r2SCAN+rVV10 run on La3ThPSe5 (space group Pmn21) finished: density = 6.55 g/cm³, cohesive energy = 5.79 eV/atom
r²SCAN run on BaSrThO₄ (space group Cmc2₁) finished: density = 6.71 g/cm³, energy above competing phases = 111 meV/atom, cohesive energy = 6.36 eV/atom
r2SCAN+rVV10 run on CsCuCl2 (space group P3221) finished: density = 3.72 g/cm³, energy above competing phases = 50 meV/atom, cohesive energy = 3.35 eV/atom
GGA-PBE run on Pr2Hf4O11 (space group C2) finished: density = 8.80 g/cm³, energy above competing phases = 96 meV/atom
HSE run on Li₂BeSiO₄ (space group I4̄) finished: calculated least direct gap = 8.47 eV
r²SCAN run on BiTiOsO₆ (space group P312) finished: formation energy = -1.9 eV per atom
GGA-PBEsol run on CsHoS₂ (space group P6₃/mmc) finished: PBEsol gap of the bands other than f, at the valence in the Hubbard-I limit = 2.0 eV
r2SCAN+U run on Cu₄VCl₇ (space group F4̄3m) finished: net magnetic moment = 0.2 μB per atom